Computed values

Formula  Space group  System  Functional  Electron affinity [eV]
(10-1) triclinic C8H11NO7 surface  P-1  H2O-terminated, with H2C2O beneath, from the bulk band edges  r2SCAN+rVV10  3.50